Simulation summary

CdSnAsP in R3m, at 300 K / r²SCAN+rVV10 / frequency at 50% cumulative lattice thermal conductivity 35 1/cm / frequency at 90% cumulative lattice thermal conductivity 79 1/cm